DFT results

HSE06 hybrid DFT gives FePd8CuNi in Cm (remark: doubtful: it includes the strain energy of another functional's geometry) a formation energy from the elements of -0.26 eV atom⁻¹.
BEEF-vdW predicts that a (11-20)-oriented intermetallic Ba<sub>5</sub>Sr<sub>2</sub> surface in R-3m (t<sub>film</sub> = 6.8 Å) has an E<sub>vac</sub> − E<sub>F</sub> of 2.54 eV.